First-principles data

A pair made of a germanium atom occupying a silicon lattice site and a zirconium atom occupying a silicon lattice site in alpha-quartz silica (charge -1, spin 1/2, about C1 symmetry, nucleus: Zr with 5 O at 1.92 to 2.57 Å, part of the defect, 3.15 Å from the atom with the most spin) was studied in r²SCAN on HSE06 geometries (remark: a lower, rearranged state exists), where its C_Q(⁹¹Zr) equals 70.5 MHz and its integrated spin magnetization in the atom's Voronoi volume equals 0.003 electrons.
A strontium atom occupying a zirconium lattice site in monoclinic zirconia (charge -1, spin 1/2, about C1 symmetry, nucleus: Zr with 7 O at 2.03 to 2.32 Å, 3.92 Å from the atom with the most spin) was studied in DD-PBE0 on HSE06 geometries (remark: this charge is never the stable one; the sign means little, as η is near 1), where its C_Q(⁹¹Zr) equals -21.4 MHz.
Within HSE, a pair made of a zirconium atom occupying an aluminum lattice site and a zirconium atom occupying an aluminum lattice site in alpha-alumina (charge +1, spin 1/2, about D3 symmetry, nucleus: Zr with 6 O at 2.02 to 2.16 Å, part of the defect and with the most spin, mean of 2 alike) (remark: not checked against measurements) is found to have a C_Q(⁹¹Zr) of -20.2 MHz and a quadrupolar asymmetry parameter η_Q of 0.00.
A pair made of a lanthanum atom occupying a hafnium lattice site and a tungsten atom occupying a hafnium lattice site in ordered Hf0.5Zr0.5O2 (Pc) (polar orthorhombic phase, Hf and Zr in alternate (001) planes, charge -2, spin 3/2, about C1 symmetry, nucleus: Zr with 7 O at 2.08 to 2.22 Å, 3.43 Å from the atom with the most spin) was studied in HSE (remark: not checked against measurements; the sign means little, as η is near 1), where its C_Q(⁹¹Zr) equals -18.8 MHz and its quadrupolar asymmetry parameter η_Q equals 0.90.
A pair made of a zirconium atom occupying a lanthanum lattice site and a vacant oxygen site in hexagonal lanthanum oxide (charge 0, spin 1/2, on the O site with 4 La at a mean 2.39 Å, about Cs symmetry, nucleus: Zr with 4 O at 2.06 to 2.24 Å, part of the defect and with the most spin) was studied in r²SCAN on HSE06 geometries (remark: not checked against measurements; this charge is never the stable one), where its C_Q(⁹¹Zr) equals -79.6 MHz.
Within PBEsol on HSE06 geometries, Zr on Al's site next to a vacancy of Al in wurtzite AlN (P63mc) (charge 0, spin 1, about Cs symmetry, nucleus: Zr with 5 N at 1.95 to 2.57 Å, part of the defect, 4.27 Å from the atom with the most spin) (remark: the sign means little, as η is near 1) is found to have a C_Q(⁹¹Zr) of -40.4 MHz.
Within r²SCAN on HSE06 geometries, a pair made of a scandium atom occupying a hafnium lattice site and a zirconium atom occupying a hafnium lattice site in baddeleyite-type hafnium oxide (charge +1, spin 1, about C1 symmetry, nucleus: Zr with 7 O at 2.04 to 2.28 Å, part of the defect, 4.53 Å from the atom with the most spin) is found to have a C_Q(⁹¹Zr) of -18.1 MHz and an integrated spin magnetization in the atom's Voronoi volume of -0.003 electrons.